PET-OMAD-S (machine-learned potential) predicts that ordered In0.5Ga0.1Al0.4P0.4As0.6 in Pm has an E_f of -0.30 eV atom⁻¹.
DFT-PBE gives a neutral zinc vacancy (site 1 of 3) in Mg2CdZn3Se6 in P3m1 (36-atom cell) (remark: doubtful: the moment doesn't fit the electron count, so bands are partly filled on this k-mesh) a total spin moment per cell of 0.889 Bohr magnetons and a maximum atom-resolved spin moment of 0.171 Bohr magnetons.
DFT-PBEsol gives a (10-10)-oriented surface of Ni6Ge2P in P-62m (21.2 Å film) an electronic DOS in a window of about ±0.2 eV centered on the Fermi energy of 0.327 states/eV per atom.
PET-OMAD-S (machine-learned potential) predicts that a (001)-oriented surface of orthorhombic PtSi in Pnma (6.0 Å film) has a specific surface energy of 1.62 J/m².